When Sr₃YbI₈ (Cm, no. 8) is calculated with r²SCAN+rVV10, the V/N is 41 Å3/atom.
When PaOSCl (R3m, no. 160) is calculated with r²SCAN+rVV10, the V/N is 21 Å3/atom.
When LiBaPuO₃ (P2₁/m, no. 11) is calculated with r2SCAN, the V/N is 16 Å3/atom.
When YMgIn (P6₃/mmc, no. 194) is calculated with r2SCAN, the V/N is 25 Å3/atom.